Formula & Space group & Functional & Remark & Result \\
\hline
HfSnSe$_2$Te$_2$ & Pm & PET-OMat-S (machine-learned potential) & doubtful: it includes the strain energy of another functional's geometry & formation enthalpy -0.61 eV/atom \\
In2SeS & R3m & HSE06@PBE & - & calculated energy gap 0.97 eV \\